Calculated properties

crystal & symmetry & case & functional & remark & result \\
\hline
Cu$_2$CdPbSTe$_3$ & Cm & fixed Cu$_2$CdGeSTe$_3$ cell & DFT-PBEsol & - & calculated band-gap energy 0.00 eV \\
barium gold indium germanide (BaAuIn$_2$Ge) & I4mm & - & DFT (LDA) & - & enthalpy of formation -0.57 eV atom⁻¹ \\
CoNi$_2$Pd intermetallic & R-3m & - & DFT-PBEsol & - & D(E) averaged from about 0.2 eV below to about 0.2 eV above E$_F$ 1.169 states/eV per atom; average electron speed at the Fermi level 3.160 10⁵ m/s; spin polarization ratio near the Fermi energy -68.92 %; G$_H$ 97.74 GPa; VRH Young's modulus 255.4 GPa; elastic constant C$_{11}$ 382.6 GPa \\
Be$_2$Al$_2$Si$_2$P$_5$N & P1 & under uniaxial strain of -3.6% in the [100] direction, other dimensions fixed & DFT-r2SCAN & - & strain-induced change in total energy 13.92 meV per atom; uniaxial tensile stress (negative in compression) -7.949 GPa \\
Ti$_2$Hf$_2$CN$_3$ & Imm2 & - & PET-OMat-S (machine-learned potential) & - & lowest ω$_{opt}$(Γ) (< 0 if imaginary) 156.1 cm⁻¹ \\
Zn₂Pt₂LaEu & P-3m1, No. 164 & - & DFT-HSE06 & - & calculated band-gap energy 0.00 eV \\
KNaLiVTe$_4$ & I-4 & - & PET-MAD-S 1.6+D3(BJ) (machine-learned potential) & - & enthalpy of formation -0.78 eV atom⁻¹ \\
Sc$_2$FeRuIn$_2$ intermetallic & Amm2 & +1.2% uniaxial deformation along [100] & SOGGA & - & strain-induced change in total energy 1.296 meV per atom; uniaxial tensile stress (negative in compression) 2.035 GPa \\
Mg$_3$PtPd$_2$ intermetallic & P4/mmm & - & MACE-MPA-0 (machine-learned potential) & doubtful: it relaxed to a cell whose proportions differ from the given one's by over 8%; without LO-TO splitting & highest-frequency Γ mode without LO–TO splitting 283 cm⁻¹ \\
CaB$_2$ZrO$_6$ & R-3c & - & HISS+SOC & - & calculated E$_g$ (direct) 7.381 eV; harmonic mean of the directional hole effective masses 2.375 m_e \\
InGaAs$_2$O$_8$ & P-1 & - & DFT-r2SCAN & - & harmonic mean of the directional hole effective masses 1.497 m_e \\
ScGaO3 & Pcca & - & DFT-r2SCAN & - & static dielectric constant κ 19.5 \\
Ca2CuZn3 & R-3m & - & DFT-HSE06 & - & enthalpy of formation -0.19 eV atom⁻¹ \\
InGa5AlP7 & R3m & - & PET-MAD-S 1.6 (machine-learned potential) & - & bulk modulus 76 GPa \\
Be$_6$S$_5$O & P31m & - & mBEEF & - & calculated band-gap energy 4.14 eV \\
FeC$_4$O$_4$ & Ibam & - & r2SCAN+rVV10 & - & V/N 13.8 Å³/atom \\
MgCd$_3$S$_2$Se$_2$ & R3m & at 6 GPa & DFT-r2SCAN & without LO-TO splitting & highest-frequency Γ mode without LO–TO splitting 355 cm⁻¹ \\
B$_3$P$_2$Bi & P3m1 & - & PET-OMAD-S (machine-learned potential) & - & elastic constant C$_{44}$ 84.07 GPa; Poisson's ratio (Voigt–Reuss–Hill average) 0.211; speed of sound (longitudinal, polycrystalline) 6.529 km s⁻¹; transverse sound velocity v$_t$ of the polycrystalline aggregate 3.952 km s⁻¹; Debye temperature from elastic constants 537.3 K \\
SrPt2ZnGa & I-4m2 & - & DFT-PBEsol & - & enthalpy of formation -0.72 eV atom⁻¹ \\
gold zinc chloride (Au$_2$ZnCl$_4$) & I-42m & - & DFT (LDA) & - & V/N 23.9 Å³/atom \\
ZrAgAl intermetallic & P-6m2 & -0.75% uniaxial deformation along [0001] & BLYP & without LO-TO splitting & highest-frequency Γ mode without LO–TO splitting 278 cm⁻¹ \\
Cs$_3$Rb$_3$Zn$_2$HgTe$_3$ & Imm2 & - & r2SCAN+D3(BJ)-ATM & doubtful: it includes the strain energy of another functional's geometry & enthalpy of formation -0.73 eV atom⁻¹ \\
MnFe$_2$Pd$_3$ intermetallic & P4/mmm & - & vdW-DF-C09 & not the ground state & total magnetic moment per atom 1.78 μB/atom \\
GeSi$_3$ & Pmma & -1% uniaxial deformation along [100] & DFT-HSE06 & - & calculated band-gap energy 1.00 eV \\